hydroxylated (101) face of α-cristobalite SiO2 with 4.9 OH nm⁻² present as single silanols, band of the O-H stretch of hydrogen-bonded OH bonded to Si (the lower in wavenumber of 2 such; one mode per cell) at the reacting site before the step Ta-O-H* + HfCl4 → Ta-O-HfCl3* + HCl (earlier: TaCl5 binds at O-H and loses Cl as HCl, then H2O replaces the grafted group's Cl with OH, releasing HCl (four times)), slab model with a cell area of 1.6 nm²; r2SCAN+rVV10 (remark: such values missed their lab check in r2SCAN+rVV10); harmonic vibrational wavenumber ν̃: 3094 cm^-1; harmonic band position after H → D exchange: 2263 cm^-1